DFT results

orthorhombic Au2NiCo3Mn2N in Fmm2, biaxial ε_∥ = -1.5%, (001) plane by PBEsol+DMFT → largest long-lived d-shell local moment in the paramagnetic state 3.549 Bohr magnetons, maximum short-time (τ = 0) d-shell moment 3.716 Bohr magnetons
trigonal ZrTaHf2S8 in P3m1 by rVV10 → lowest optical phonon frequency at Γ (imaginary shown as negative) 17.30 1/cm
orthorhombic InTlO2 in Ima2 by MACE-MPA-0 (machine-learned potential) (remark: without LO-TO splitting) → highest phonon wavenumber at q = 0 (without LO–TO splitting) 582 1/cm
InN in P42/mnm by PBEsol → G_Hill 44.52 GPa, polycrystalline Young's modulus (Hill) 119.4 GPa, elastic modulus C11 159.9 GPa, elastic modulus C12 95.17 GPa, elastic modulus C13 100.8 GPa, elastic modulus C33 233.3 GPa
monoclinic Zn3CdSSe3 in Cm by Stillinger-Weber (force field) (remark: without LO-TO splitting) → highest phonon wavenumber at q = 0 (without LO–TO splitting) 431 1/cm
rhombohedral C3H12AlN in R3m by r2SCAN → electron band mass 1.63 m_e
tetragonal CrCs2F4 in I4/mmm by OFR2 (remark: not the ground state) → largest atomic spin magnetic moment 3.675 Bohr magnetons
cubic SrBaKO6At in F-43m by HSE06 → calculated E_g^dir 3.510 eV
trigonal SiBi4Te7 in P-3m1, pressure: 4 GPa by SCAN → calculated band gap E_g 0.2 eV
ε-NbN in P63/mmc, at 1.5 GPa, started as P63/mmc by r2SCAN → lattice constant a 2.976 Å, c-axis length 11.23 Å, mass per unit volume 8.244 g/cc, mean nearest-neighbour distance 2.210 Å, shortest distance between niobium and a neighbouring atom 2.201 Å; vs measured: NbN (cubic, Fm-3m) at ambient pressure: density = 8.47 g/cm³ (298 K); NbN (hexagonal, P63/mmc) at ambient pressure: a = 2.96, c = 11.27 Å
monoclinic PdNi2Ir4Fe in Pm by r2SCAN → ⟨d⟩ from the Ir site to its 12 NNs 2.668 Å
monoclinic ZrYBa2O6 in C2/m, biaxial ε_∥ = +1.5%, (010) plane by r2SCAN → mean density of states in a window of roughly ±0.2 eV centred on E_F 0.991 states/eV per atom, E_strain 4.648 meV/atom, mean biaxial stress (tension positive) 3.318 GPa
orthorhombic MoHf11 in Immm by PBEsol → mean density of states in a window of roughly ±0.4 eV centred on E_F 1.168 states/eV per atom, G_Hill 36.42 GPa, polycrystalline Young's modulus (Hill) 98.68 GPa, Poisson's ratio ν_H in the Hill approximation 0.355, polycrystalline P-wave velocity 3.452 km/s, aggregate shear-wave velocity V_S 1.637 km/s
rhombohedral V2PtGe4 in R-3m, same cell size and shape as PtNi2Ge4 by LDA → mean density of states in a window of roughly ±0.2 eV centred on E_F 1.113 states/eV per atom, largest atomic spin magnetic moment 0.001 Bohr magnetons
hexagonal ordered Ga0.5Al0.5N in P63mc by r2SCAN+D3(BJ) → lattice constant a 3.084 Å, c-axis length 10.10 Å, mass per unit volume 4.981 g/cc, mean nearest-neighbour distance 1.893 Å
CdZrO3 in R-3c by LDA → calculated E_g^dir 2.397 eV